Li2Bi2SeS (Pm, monoclinic)
functional: HSE
remark: doubtful: it includes the strain energy of another functional's geometry
ΔE_mix vs. P21/m LiBiS and P21/m LiBiSe: 2.356 meV/atom